First-principles data

AcMnO2S (space group Cmcm)
functional: r2SCAN
electron effective mass along [001]: 1.1 m₀
electron mass parallel to the a-axis: 5.6 m₀
electron effective mass along the b axis: 32 m₀

(H3O)I·2H2O (space group Cc)
functional: r²SCAN+rVV10
electron effective mass along the b axis: 0.34 m₀
m_e* (2° from [001]): 0.35 m₀
effective electron mass at 2° to the a* axis: 0.37 m₀

CsRb4CuP2 (space group P63/mmc)
functional: r²SCAN+rVV10
electron effective mass in the ab plane: 0.37 m₀
electron effective mass along [001]: 0.23 m₀

CaC2O2N2 (space group R3c)
functional: r2SCAN
electron effective mass in the ab plane: 13 m₀
electron effective mass along [001]: 1.3 m₀

KBC4O8 (space group Cmcm, no. 63)
functional: r2SCAN
electron mass parallel to the a-axis: 7.8 m₀
electron effective mass along the b axis: 9.8 m₀
electron effective mass along [001]: 20 m₀

C12H8MnN8 (space group P21, no. 4)
functional: r²SCAN+rVV10
electron effective mass along the b axis: 16 m₀
effective electron mass at 8° to the a* axis: 28 m₀

K(NH3)OH (space group C2/m, no. 12)
functional: r²SCAN+rVV10
electron effective mass along a direction 13° from the reciprocal axis c*: 0.49 m₀
electron effective mass m_e* at 13° from a: 0.50 m₀
electron effective mass along the b axis: 0.53 m₀

GeSe (space group Imm2)
functional: r²SCAN+rVV10
electron effective mass along the b axis: 0.16 m₀
electron mass parallel to the a-axis: 0.26 m₀
electron effective mass along [001]: 0.68 m₀

Mn2V3Sb(PO4)6 (space group P1, no. 1)
functional: r²SCAN+U
effective mass of electrons at an angle of 2° to the crystallographic b axis: 28 m₀

C20H19ClN2O (space group P1, no. 1)
functional: r²SCAN+rVV10
electron mass parallel to the a-axis: 3.4 m₀

sodium calcium aluminum chloride NaCaAlCl6 (space group P312, no. 149)
functional: r²SCAN+rVV10
electron effective mass in the ab plane: 0.52 m₀
electron effective mass along [001]: 0.51 m₀

calcium magnesium boride CaMgB14 (space group Imma, no. 74)
functional: r2SCAN
electron effective mass along the b axis: 0.29 m₀
electron effective mass along [001]: 0.32 m₀
electron mass parallel to the a-axis: 0.45 m₀